DFT results

amorphous indium-gallium oxide (1:2 In:Ga), Ga atom (bonded to 5 O at 1.89 to 1.99 Å), defect-free, melt-quenched sample 2 by LAK on r²SCAN geometries (remark: such values missed their lab check; a learned potential made the glass) -> ⁷¹Ga QCC (C_Q) -17.0 MHz